When a 2D sheet of Hf2TaS5Te [Cm, monoclinic] (layer number N = 1) is calculated with rVV10 (remark: doubtful), the work function is 4.93 eV.
When MgZnGeSiO6 [Cc] is calculated with DFT-r2SCAN (remark: doubtful), the directionally averaged hole effective mass (harmonic mean) is 3.654 m_e.
We ran DFT-r2SCAN on a (010) slab of Mg2Pb2Se3Te [P1, triclinic] (10.4 Å thick layer) (remark: doubtful: the cell's symmetry or starting geometry may have kept it from a lower structure) and found that its surface formation energy is 0.43 J m⁻².
Experiment gives undoped Ca2SnO4 (Pbam) a band gap of 5.05 eV. When C replacing O (5-fold site) in calcium orthostannate [Pbam, orthorhombic] (substituted fraction x = 1/32) is calculated with DD-r2SCANH, the calculated largest energy gap near the Fermi level is 3.940 eV, the calculated HOMO-LUMO energy gap ΔEHL is 3.940 eV, the net μ_spin per cell is 2 μ_B and the highest spin magnetic moment among all atomic sites is 1.252 μ_B.
We ran DFT (LDA) on MgAg2SnTe4 [I-42m, tetragonal] (remark: doubtful: it includes the strain energy of another functional's geometry) and found that its ΔEf is -0.18 eV atom⁻¹.
When CsHg2TlTe4 [I222, orthorhombic] is calculated with DFT-HSE06, the median optical excitation energy is 4.201 eV.
We ran PET-OMat-S (machine-learned potential) on Lu replacing Sn in rock-salt tin selenide (substituted fraction x = 1/16) and found that its substitutional energy is -2.71 eV.
We ran optB88-vdW on a thin (11-20)-oriented layer of Y2CF2 (roughly 7 angstroms thick, using the ordered phase's crystallographic axes, outermost yttrium atoms replaced by bismuth) and found that its ionization potential (IP) is 3.74 eV.
When Fe replacing vanadium in TaNb4VN6 [R3, rhombohedral] (substituted fraction x = 1/4) is calculated with DFT-HSE06, the substitutional energy is 2.03 eV.
We ran DFT-PBEsol on a (010) slab of LuO2 [C2/m, monoclinic] (5.3 Å thick layer) and found that its ionization potential (IP) is 3.89 eV.
We ran r2SCAN+SOC on TiTa3W2N6 [P3m1] and found that its density of states within about 0.4 eV of the Fermi energy is 0.310 states/eV per atom, its highest spin magnetic moment among all atomic sites is 0.353 μ_B and its maximum absolute local orbital moment is 0.013 μ_B.
We ran DFT-HSE06 on a (100) slab of MgHg2Zn2Se5 [I-4m2, tetragonal] (6.2 Å thick layer) and found that its calculated bandgap energy is 2.01 eV.
We ran DFT-PBEsol on FrAgSnCl6 [P312, trigonal] and found that its bulk modulus B is 15 GPa.
When Ta replacing Se (site 2 of 2) in γ-indium monoselenide [R3m, rhombohedral] (substituted fraction x = 1/14) is calculated with DFT-r2SCAN, the net μ_spin per cell is 1 μ_B and the highest spin magnetic moment among all atomic sites is 0.511 μ_B.
We ran DFT-HSE06 on the (110) surface of ScTe [P4/nmm] (5.6 Å film) and found that its work function is 3.66 eV.
When a neutral missing O atom (site 1 of 4) in monazite-type calcium sulfate [P21/c, monoclinic] (pure-element reservoirs, 24-atom supercell) is calculated with DFT (LDA) (remark: doubtful: it includes the strain energy of another functional's geometry), the E_f is 3.46 eV.
We ran DFT-PBEsol on Pb5STe3Se [Imm2] (remark: doubtful: the gap is so narrow that the bands may be inverted) and found that its me* is 0.14 m_e.
When N substituting for O (next to 1 Hf and 2 Sn) in HfSn2GeO8 [P-4m2] (1 in 16) is calculated with DFT-r2SCAN, the unit-cell edge length a is 3.916 Å, the lattice parameter c is 10.24 Å, the ⟨d⟩ from the doped site to its 3 NNs is 2.126 Å and the relative change in mean atomic volume is 1.001 %.
When the (010) surface of YTaN2 [Pnma] (6.4 Å film) is calculated with DFT-HSE06, the work function is 3.31 eV.
When Be8Se7O [P3m1, trigonal] is calculated with DFT-HSE06, the median optical excitation energy is 7.647 eV.
When Ni replacing Pd (4-fold site) in Pd3Te4 [I41/amd, tetragonal] (substituted fraction x = 1/12) is calculated with DFT-PBEsol, the density of states within about 0.4 eV of the Fermi energy is 0.565 states/eV per atom.
When Pt2AuCu [R-3m, rhombohedral] is calculated with DFT-r2SCAN, the calculated bandgap energy is 0.00 eV.
We ran WC on Sc4Li2AlGa3 [Amm2, orthorhombic] and found that its density of states within about 0.4 eV of the Fermi energy is 0.758 states/eV per atom.
We ran DFT-PBEsol on a (100) slab of TaNb6Mo2 [C2/m, monoclinic] (19.5 Å thick layer) and found that its density of states within about 0.2 eV of the Fermi energy is 1.065 states/eV per atom.
We ran r2SCAN+SOC on a neutral Ru-on-Ta antisite in TaRuP [Pnma, orthorhombic] (24-atom host supercell) and found that its density of states within about 0.4 eV of the Fermi energy is 0.357 states/eV per atom.
We ran PET-OMat-S (machine-learned potential) on a (101) slab of NiBi4 [P4/nbm, tetragonal] (9.0 Å thick layer) and found that its surface formation energy is 0.30 J m⁻².
We ran HSEsol on a (11-20) film of Cs4KH5 (about 9 Å thick (on the ordered crystal's own axes)) and found that its calculated direct gap Eg,dir is 2.932 eV.
When the (10-10) surface of Ba6Pt2Au [P-31m] (13.7 Å film) is calculated with r2SCAN+rVV10+SOC, the density of states within about 0.2 eV of the Fermi energy is 0.748 states/eV per atom.
We ran DFT-PBEsol on a (11-20) slab of Cu2SnP2 [P-3m1, trigonal] (5.7 Å thick layer) and found that its surface formation energy is 0.90 J m⁻².
When a thin (10-10)-oriented layer of RbVBr3 (t ≈ 13 Å, outermost Rb atoms replaced with Cs) is calculated with BEEF-vdW, the calculated bandgap energy is 0.73 eV.
We ran DFT-r2SCAN on a neutral N interstitial in IrCu2Al3 [P4/mmm, tetragonal] (24-atom host supercell) and found that its greatest distance moved by any host atom is 0.397 Å.
We ran PET-MAD-S 1.6 (machine-learned potential) on KGaPo2 [I4/mcm, tetragonal] and found that its ΔEf is -0.67 eV atom⁻¹.